DD-PBE0 on HSE06 geometries gives Mg on Al's site next to S on N's site in wurtzite AlN (P63mc) (charge +1, spin 1/2, about Cs symmetry, nucleus: N with 4 Al at 1.86 to 1.90 Å, 2.96 Å from the atom with the most spin, mean of 2 alike) an isotropic ¹⁴N hyperfine coupling a of 0.92 MHz, an axial ¹⁴N hyperfine coupling b (A∥ = a + 2b) of 1.66 MHz, a quadrupole coupling eQVzz/h of ¹⁴N of -0.09 MHz and a net spin on the atom (in its Voronoi cell) of 0.027 electrons.